DFT results

PBE0-D3(BJ)/SMD//B3LYP-D4 gives the wet-etch step in which aqueous H₂O₂ breaks the Ga-O bond of the Ga₂O₃ cluster model GaF₂(H₂O)-OGa(OH)₂(H₂O) while keeping its own O-O bond (3 additional explicit waters, etchant concentration 1 mol L⁻¹, via initial coordination of the entering ligand to the metal, not the lowest route located) (remark: this method missed its lab check; the metal has fewer neighbors than in many solids, so may react far more easily than its film; the metal may hold too few waters; ωB97M-V's barriers on metals are below measured ones; forms with a further bridge, which can be much lower, were left out) a largest free energy barrier at 25 °C measured from the reactants or any preceding minimum of 40.8 kJ/mol.
ωB97M-V/C-PCM//B3LYP-D4 predicts that aqueous-phase Si–O bond scission in the SiO₂ cluster model Si(OSiH₃)F₂-OSiH₃ by HO₂⁻ without O–O cleavage in the anion (with 3 extra explicit water molecules and 1 M etchant, via an associative route) (remark: this method missed its lab check) has a Δ‡G at 25 °C (greatest increase from the reactants or any preceding local minimum, counting those off the path) of 77.4 kJ/mol and a log10 k (Eyring, per bond, k in s⁻¹, 25 °C, 1 M etchant) of -0.8.
r2SCAN-D4/SMD//B3LYP-D4 predicts that HF attack on a GeCl(OH)₂-OGeH₃ cluster representing GeO₂ with Ge–O bond rupture in aqueous medium (with 3 extra explicit water molecules and 1 M etchant, via an associative route) (remark: this method missed its lab check) has a largest free energy barrier at 25 °C measured from the reactants or any preceding minimum of 30.5 kJ/mol and a log10 k (Eyring, per bond, k in s⁻¹, 25 °C, 1 M etchant) of 7.5.
ωB97M-V/SMD//B3LYP-D4 gives the aqueous cleavage of the Sb-O bond of Sb(OH)2-OSb(OH)2 (a cluster model of the native oxide of a III-V compound of Sb) by acid hydrolysis with H3O⁺ (3 further explicit waters, etchant at 1 mol/L, associative path) (remark: this method missed its lab check; probably too high, as the hydronium must stay beside the bond) a largest free energy barrier at 25 °C measured from the reactants or any preceding minimum of 26.1 kJ/mol, a log10 k (Eyring, per bond, k in s⁻¹, 25 °C, 1 M etchant) of 8.2 and an Eyring log(k2/M⁻¹ s⁻¹) per bond at 25 °C and infinite dilution of 8.2.
DLPNO-CCSD(T)/CBS//B3LYP-D4 plus ωB97M-V/SMD solvation gives the aqueous cleavage of the Si-Si bond of SiH(SiH3)(OH)-SiH3 (a cluster model of silicon) by OH⁻ (3 further explicit waters, etchant at 1 mol/L, associative path) (remark: this method missed its lab check) a largest free energy barrier at 25 °C measured from the reactants or any preceding minimum of 58.4 kJ/mol and a log10 k (Eyring, per bond, k in s⁻¹, 25 °C, 1 M etchant) of 2.6.
LC-ωPBE-D3(BJ)/SMD//B3LYP-D4 gives the aqueous cleavage of the Sn-O bond of Sn(OH)3-OIn(OH)2(H2O) (a cluster model of an oxide of In, Ga, Zn or Sn, such as IGZO or ITO) by H3PO4 (3 additional explicit waters, etchant concentration 1 mol L⁻¹, via initial coordination of the entering ligand to the metal, not the lowest route located) (remark: this method missed its lab check; the metal has fewer neighbors than in many solids, so may react far more easily than its film; the metal may hold too few waters; ωB97M-V's barriers on metals are below measured ones; forms with a further bridge, which can be much lower, were left out) a largest free energy barrier at 25 °C measured from the reactants or any preceding minimum of 73.4 kJ/mol.
LC-ωPBE-D3(BJ)/SMD//B3LYP-D4 predicts that HF attack on a Ga(OH)₂(H₂O)-AsH₂ cluster representing GaAs with Ga–As bond rupture in aqueous medium (with 3 extra explicit water molecules and 1 M etchant, route where the new group first attaches to the metal) (remark: this method missed its lab check; the metal has fewer neighbors than in many solids, so may react far more easily than its film; the metal may hold too few waters; ωB97M-V's barriers on metals are below measured ones) has a largest free energy barrier at 25 °C measured from the reactants or any preceding minimum of 66.5 kJ/mol and a log10 k (Eyring, per bond, k in s⁻¹, 25 °C, 1 M etchant) of 1.1.
LC-ωPBE-D3(BJ)/SMD//B3LYP-D4 gives the aqueous cleavage of the Si-O bond of Si(OSiH3)2Cl-OSiH3 (a cluster model of SiO2) by HF (3 further explicit waters, etchant at 1 mol/L, associative path) (remark: this method missed its lab check) a largest free energy barrier at 25 °C measured from the reactants or any preceding minimum of 56.6 kJ/mol and a log10 k (Eyring, per bond, k in s⁻¹, 25 °C, 1 M etchant) of 2.9.
r2SCAN-D4/SMD//B3LYP-D4 predicts that the aqueous oxidation of the Si-Si bond of SiH2-SiH2 in the ring SiH2(SiH2)3 (a cluster model of amorphous silicon) by peracetic acid (with 3 extra water molecules treated explicitly, 1 mol L⁻¹ etchant, oxidation via a multistep mechanism) (remark: this method missed its lab check) has a largest free energy barrier at 25 °C measured from the reactants or any preceding minimum of 65.1 kJ/mol and a log10 k (Eyring, per bond, k in s⁻¹, 25 °C, 1 M etchant) of 1.4.
r2SCAN-D4/SMD//B3LYP-D4 gives the aqueous cleavage of the Si-O bond of Si(OH)-O at a corner of the cage Si4O6, whose other corners bear H (a cluster model of SiO2) by acid hydrolysis with H3O⁺ (with 3 extra explicit water molecules and 1 M etchant, via an associative route) (remark: this method missed its lab check; probably too high, as the hydronium must stay beside the bond) a largest free energy barrier at 25 °C measured from the reactants or any preceding minimum of 66.5 kJ/mol and a log10 k (Eyring, per bond, k in s⁻¹, 25 °C, 1 M etchant) of 1.1.
PBE0-D3(BJ)/SMD//B3LYP-D4 predicts that the aqueous cleavage of the Si-N bond of Si(NH2)3-NHSiH3 (a cluster model of silicon nitride) by water (helped by acetic acid) (with 3 extra explicit water molecules and 1 M etchant, via an associative route) (remark: this method missed its lab check; ωB97M-V's Si-N barriers are far below those from measured etch rates) has a largest free energy barrier at 25 °C measured from the reactants or any preceding minimum of 29.7 kJ/mol and a log10 k (Eyring, per bond, k in s⁻¹, 25 °C, 1 M etchant) of 7.6.
r2SCAN-D4/SMD//B3LYP-D4 gives aqueous Si–O bond cleavage by H2O, assisted by NH₃, in the low-k organosilicate model cluster Si(CH₃)₃-OSiH₃ (3 additional explicit water molecules, 1 M etchant, direct pathway without adduct formation) (remark: this method missed its lab check) a largest free energy barrier at 25 °C measured from the reactants or any preceding minimum of 88.1 kJ/mol and a log10 k (Eyring, per bond, k in s⁻¹, 25 °C, 1 M etchant) of -2.6.
DLPNO-CCSD(T)/CBS//B3LYP-D4 plus ωB97M-V/SMD solvation gives the aqueous cleavage of the Si-N bond of Si(NHSiH3)2F-NHSiH3 (a cluster model of silicon nitride) by water (3 further explicit waters, in pure water, associative path) (remark: this method missed its lab check; ωB97M-V's Si-N barriers are far below those from measured etch rates) a largest free energy barrier at 25 °C measured from the reactants or any preceding minimum of 80.6 kJ/mol and a base-10 logarithm of the per-bond Eyring rate (s⁻¹) in neat water at 25 °C of -1.3.
PBE0-D3(BJ)/SMD//B3LYP-D4 gives the aqueous cleavage of the Si-O bond of Si(OH)F2-OSiH3 (a cluster model of SiO2) by water (helped by NH4⁺) (3 additional explicit water molecules, 1 M etchant, associative pathway, not the lowest path found) (remark: this method missed its lab check) a largest free energy barrier at 25 °C measured from the reactants or any preceding minimum of 52.2 kJ/mol.
ωB97M-V/C-PCM//B3LYP-D4 predicts that aqueous-phase Si–H scission by OH⁻ in the SiH₂(SiH₃)-H cluster model of Si (with 3 extra explicit water molecules and 1 M etchant, via an associative route) (remark: this method missed its lab check) has a largest free energy barrier at 25 °C measured from the reactants or any preceding minimum of 62.9 kJ/mol and a log10 k (Eyring, per bond, k in s⁻¹, 25 °C, 1 M etchant) of 1.8.
r2SCAN-D4/SMD//B3LYP-D4 gives the aqueous cleavage of the Si-O bond of Si(CH2SiH3)(OH)2-OSiH3 (a cluster model of a low-k film or a silane's monolayer) by F⁻ (with 3 extra explicit water molecules and 1 M etchant, via an associative route) (remark: this method missed its lab check) a largest free energy barrier at 25 °C measured from the reactants or any preceding minimum of 57.9 kJ/mol and a log10 k (Eyring, per bond, k in s⁻¹, 25 °C, 1 M etchant) of 2.7.
PBE0-D3(BJ)/SMD//B3LYP-D4 predicts that the aqueous Ge(GeH₃)(SiH₃)(OH)-SiH₃ + HF₂⁻ reaction (Ge–Si cleavage, SiGe cluster model) (3 additional explicit water molecules, 1 M etchant, direct pathway without adduct formation) (remark: this method missed its lab check; rough, as its top isn't a saddle; ωB97M-V's barriers for Ge and SiGe are far above those from measured etch rates) has a largest free energy barrier at 25 °C measured from the reactants or any preceding minimum of 149.3 kJ/mol and a log10 k (Eyring, per bond, k in s⁻¹, 25 °C, 1 M etchant) of -13.4.
r2SCAN-D4/SMD//B3LYP-D4 predicts that Ti–O bond cleavage in Ti(OH)₃-OTi(OH)₃ (a cluster model of TiO₂) by F⁻ in aqueous solution (with 3 extra explicit water molecules and 1 M etchant, route where the new group first attaches to the metal) (remark: this method missed its lab check; the metal has fewer neighbors than in many solids, so may react far more easily than its film; the metal may hold too few waters; ωB97M-V's barriers on metals are below measured ones; forms with a further bridge, which can be much lower, were left out) has a largest free energy barrier at 25 °C measured from the reactants or any preceding minimum of 42.3 kJ/mol and a log10 k (Eyring, per bond, k in s⁻¹, 25 °C, 1 M etchant) of 5.4.
ωB97M-V/SMD//B3LYP-D4 gives the cleavage of the Si–Cl bond by water, assisted by HF, in the SiH(SiH₃)₂–Cl cluster model of halogen-etched silicon in aqueous solution (with 3 extra explicit water molecules and 1 M etchant, via an associative route) (remark: this method missed its lab check; rough, as its top isn't a saddle) a largest free energy barrier at 25 °C measured from the reactants or any preceding minimum of 35.1 kJ/mol, a log10 k (Eyring, per bond, k in s⁻¹, 25 °C, 1 M etchant) of 6.7 and an Eyring log(k2/M⁻¹ s⁻¹) per bond at 25 °C and infinite dilution of 6.7.
PBE0-D3(BJ)/SMD//B3LYP-D4 gives the aqueous cleavage of the Si-Ge bond of SiH2(GeH3)-GeH3 (a cluster model of SiGe) by HF with acetic acid (3 further explicit waters, etchant at 1 mol/L, its parts already together, associative path) (remark: this method missed its lab check; ωB97M-V's barriers for Ge and SiGe are far above those from measured etch rates) a largest free energy barrier at 25 °C measured from the reactants or any preceding minimum of 98.9 kJ/mol and a log10 k (Eyring, per bond, k in s⁻¹, 25 °C, 1 M preassociated etchant) of -4.5.
LC-ωPBE-D3(BJ)/SMD//B3LYP-D4 gives the aqueous oxidation of the Si-H bond of SiH-H on an edge of a ten-atom cage cut from silicon and capped with H, as on a (100) face (a cluster model of silicon) by HO2⁻ (3 further explicit waters, etchant at 1 mol/L, multistep oxidation) (remark: this method missed its lab check) a largest free energy barrier at 25 °C measured from the reactants or any preceding minimum of 100.2 kJ/mol and a log10 k (Eyring, per bond, k in s⁻¹, 25 °C, 1 M etchant) of -4.8.
PBE0-D3(BJ)/SMD//B3LYP-D4 gives the aqueous cleavage of the Si-O bond of Si(OH)2F-OSi(OH)3 (a cluster model of SiO2) by water (helped by acetic acid) (with 3 extra explicit water molecules and 1 M etchant, via an associative route) (remark: this method missed its lab check) a largest free energy barrier at 25 °C measured from the reactants or any preceding minimum of 59.0 kJ/mol and a log10 k (Eyring, per bond, k in s⁻¹, 25 °C, 1 M etchant) of 2.5.
r2SCAN-D4/SMD//B3LYP-D4 gives the aqueous cleavage of the Si-N bond of Si(OH)2-NH in the ring Si(OH)2NH(SiH2NH)2 (a cluster model of silicon nitride) by water (helped by H3PO4) (3 further explicit waters, etchant at 1 mol/L, a second alternative to the lowest path found, associative path) (remark: this method missed its lab check; ωB97M-V's Si-N barriers are far below those from measured etch rates) a largest free energy barrier at 25 °C measured from the reactants or any preceding minimum of 40.7 kJ/mol.
DLPNO-CCSD(T)/CBS//B3LYP-D4 plus ωB97M-V/SMD solvation gives hydrolytic Si–N scission by the acid H₃O⁺(aq) in a Si(OH)₃-NH₂ cluster representing silicon nitride (with 3 extra explicit water molecules and 1 M etchant, via an associative route) (remark: this method missed its lab check; ωB97M-V's Si-N barriers are far below those from measured etch rates) a largest free energy barrier at 25 °C measured from the reactants or any preceding minimum of 32.7 kJ/mol and a log10 k (Eyring, per bond, k in s⁻¹, 25 °C, 1 M etchant) of 7.1.